Simulation summary

## Rb₃TcO₄ (space group #121), [100] axis strained by +2%, remaining dimensions unchanged
WC results
electron effective mass: 1.47 mₑ

## ordered W₀.₂₅Mo₀.₇₅Se₂ (space group #187), -1% equibiaxial strain in (0001)
MGGAC results
electron effective mass: 0.57 mₑ

## Na₂Ta₂Se₃S (space group #156), -2% equibiaxial strain in (0001)
DFT-HSE06 results
electron effective mass: 0.42 mₑ

## La3YLu2O9 (space group P3m1), -2% biaxial strain in the (10-10) plane
DFT-r2SCAN results
electron effective mass: 1.92 mₑ